Simulation summary

formula; space group; case; theory; remark; result
gas-phase reaction Mn(thd)2 → Mn(thd) + thd; -; thd: 2,2,6,6-tetramethyl-3,5-heptanedionato; a collision-limit estimate on ωB97M(2)//PBE0-D3(BJ); not checked against measurements; "log10 of an upper bound on the high-pressure rate constant in s⁻¹ at 200 °C -28.0; log10 of an upper bound on the high-pressure rate constant in s⁻¹ at 300 °C -19.3; log10 of an upper bound on the high-pressure rate constant in s⁻¹ at 400 °C -13.2"
gas-phase reaction ZnHBr → ZnBr + H; -; -; a collision-limit estimate on ωB97M(2)//PBE0-D3(BJ); not checked against measurements; "log10 of an upper bound on the high-pressure rate constant in s⁻¹ at 200 °C -19.9; log10 of an upper bound on the high-pressure rate constant in s⁻¹ at 300 °C -13.6; log10 of an upper bound on the high-pressure rate constant in s⁻¹ at 400 °C -9.1"
Si(001)-(2×1):H; -; reaction H* + H* → H2(g) (recombinative desorption) at neighbouring atoms of two dimers in one row (Si-H and Sn-H), 2.36 nm² simulation cell; rev-vdW-DF2//r²SCAN+rVV10; r2SCAN+rVV10 missed its lab check on barriers; "barrier height 1.34 eV; reverse barrier from the adsorbed products 0.07 eV; overall energy barrier including desorption (largest rise from any state to a later one) 1.35 eV"
α-cristobalite SiO₂(101) surface with 4.9 single silanol groups per nm²; -; "O atom (in C12H29HfO4; bonded to H, C and Hf; donating an H bond to O) of reacted Hf(OiPr)4 (turned into C12H29HfO4 (with H from the slab, on O)), θ = 0.61 nm⁻²"; r²SCAN+rVV10; other products may be lower; "bond length d(O-H) 0.97 Å; bond length d(O-C) 1.46 Å; bond length d(O-Hf) 2.31 Å; length of the hydrogen bond donated to oxygen, measured between H and the acceptor 1.97 Å; vertical distance above the highest heavy atom of the adsorbate-free surface 1.0 Å"
beryllium- and germanium-codoped wurtzite AlN, with 16.7% and 16.7% of cation sites occupied, respectively; -; zero stress, one Al₃₂Be₈Ge₈N₄₈ special quasirandom structure (SQS), single-domain; DFT (PBEsol); not checked against measurements; "elastic constant C11 368 GPa; elastic constant C12 124 GPa; elastic constant C13 98 GPa; elastic constant C33 362 GPa; elastic constant C44 108 GPa"
InGaZnO₄ (amorphous, low density, 5.53 g/cm³); -; "O atom (bonded to 1 Ga and 3 Zn; 3.80 Å from the defect) at interstitial H (charge +1; as a hydroxyl; nearest metals Zn at 2.5 Å, Ga at 2.5 Å, Zn at 2.5 Å, Ga at 2.7 Å and Zn at 3.0 Å)"; r2SCAN meta-GGA; "such values missed their lab check; a learned potential made the glass"; "¹⁷O quadrupolar coupling constant C_Q -3.46 MHz; EFG tensor asymmetry 0.87"
gas-phase ion-pair formation e⁻ + Mo(Me-amd)2 → Mo(Me-amd)⁺ + Me-amd⁻ + e⁻; -; Me-amd: N,N'-dimethylacetamidinato; r²SCAN-D4//ωB97X-D3(BJ); not checked against measurements; thermodynamic threshold (T = 0 K) 8.23 eV
baddeleyite (ZrO₂); -; substitutional platinum on the zirconium site, lowest-energy structure taken separately for each charge; DD-r²SCAN; not checked against measurements; "minimum principal component of the elastic dipole tensor for q = 0 (positive = expansive) -10.9 eV; second-largest principal component of the elastic dipole tensor for charge state 0 (positive if the defect expands the lattice) -0.6 eV; largest principal value of the elastic dipole tensor in charge state 0 (positive for lattice expansion) 4.8 eV"
the gas-phase reaction V(CF3)4 → V(CF3)3 + CF3; -; -; ωB97M(2)//PBE0-D3(BJ); "the functionals disagree widely; a species has a lower, rearranged form"; BDE at 298 K 254.9 kJ mol⁻¹
wurtzite AlN; P63mc; Ge on Al's site next to O on N's site, charge 0; r2SCAN meta-GGA; -; QTAIM charge of a single Al atom 5.2 Å away from the defect centre 2.41 e
Zn(C₂H₅)(ads) → Zn(ads) + C₂H₅(ads) on W(110); -; -; rev-vdW-DF2; -; "dTS(Zn-C), breaking bond 2.23 Å; ν_imag of the transition state (magnitude, slab frozen) 46 1/cm; net adsorbate charge at the transition state from Bader analysis -0.33 e; ZPE difference between transition state and initial state -0.05 eV"
gaseous Co(SiH3)(CO)3; -; name: tricarbonyl(silyl)cobalt; ωB97M-V//ωB97X-D3(BJ); -; "added-electron orbital character not attributable to occupied free-atom shells (geometry-optimized anion) 5 %; r_rms of the extra electron's orbital in the relaxed anion 2.0 Å"